First-principles data

[GGA-PBEsol] ZnSiN2 (R-3m): bulk modulus = 251 GPa
[PET-OMat-S (machine-learned potential)] Hf2GeN (P63/mmc): bulk modulus = 164 GPa